Simulation summary

Cd₂Sn₃ZnO₆ (Cm, monoclinic) by r2SCAN+D3(BJ) => lattice constant a 14.26 Å, b 5.496 Å, cell parameter along the c axis 5.442 Å
SrY₄Se₅ (R3̄m, rhombohedral) by PBEsol => bulk modulus B0 76 GPa
FrScSe₂ (P6₃/mmc, hexagonal), (112̄0) facet, film thickness 10.0 Å by HSE06 => valence band maximum below the vacuum level 4.2 eV
Ti4GaAlN2 (P-6m2), (11-20) surface, 5.9 Å film by PBEsol => electron work function 3.3 eV
Ba₂IrCuO₆ (Fm3̄m, cubic) by r2SCAN => lattice constant a 8.066 Å
Ba₂CoN₂ (I4/mmm, tetragonal), (0 0 1) facet, film thickness 19.0 Å by HSE06 => magnetic moment per atom 0.2 Bohr magnetons per atom
MgTi₂O₄ (R3m, rhombohedral), point defect N_O (site 4 of 4), 1 of 16 replaced by HSE06 (remark: doubtful: the cells may differ in a second way, such as a distortion that only some of them made, so their differences needn't come from the stated change) => substitutional energy 2.0 eV
Y₃CuAl₃Si₂ (P6̄2m, hexagonal), (101̄0) facet, film thickness 17.8 Å by r2SCAN+SOC => theoretical VBM–CBM gap 0.0 eV